{"compound": "Si(110) with one H on every top Si atom and 1.6 per nm² of further H added", "system": "recoil ejection of SiH2 from the surface, T = 0 K, supercell area 1.25 nm², outward normal recoil of the whole SiH2 species, with its Si atom 1.30 Å deeper than the topmost atom and 2 Si–Si bonds to the surface", "method": "r2SCAN meta-GGA", "remark": "Bader's method divides the host's own bonds unreliably", "pre-kick Bader charge of the kicked Si [e]": 1.33, "mean Bader charge on the bonded Si neighbors before the kick [e]": 0.55}